{"compound": "Cu at the coincidence-site interface joining Ir(111) to TiN(001)", "system": "one solute per 1.02 nm² of interface, lattice-matched at 16:11 surface cells with a 4.3° twist, mismatch strain of 3.6% and 0.3% taken up by TiN", "method": "r²SCAN", "remark": "not checked against measurements; an idealized interface, with no sites tried inside the TiN; may not be fully relaxed", "free-surface segregation energy of a solute from a substitutional site in bulk Ir to the TiN fracture surface (negative if bound) [eV]": 1.70}